{"compound": "YCu2Sn2", "space_group": "P4/nmm", "system": "+1% biaxial strain in the (001) plane", "method": "DFT-r2SCAN", "unit-cell parameter a [Å]": 4.385, "lattice constant c [Å]": 10.63, "calculated density [g/cm^3]": 7.369, "mean nearest-neighbor separation [Å]": 2.697, "minimum first-shell distance around Sn [Å]": 2.483, "largest Sn–ligand distance in the first coordination shell [Å]": 2.638}
{"compound": "Hf3Co2Ni2Si5", "space_group": "Pmm2, orthorhombic", "system": "at p = 12 GPa", "method": "vdW-DF3-opt1", "DOS within ~0.4 eV of EF [states/eV per atom]": 0.574}
{"compound": "UPtSb", "space_group": "P63/mmc, hexagonal", "method": "DFT-r2SCAN", "remark": "doubtful", "formation energy per atom [eV/atom]": -0.64}
{"compound": "Ta3WAs4", "space_group": "P-1", "method": "DFT-PBEsol", "calculated E_gap [eV]": 0.00}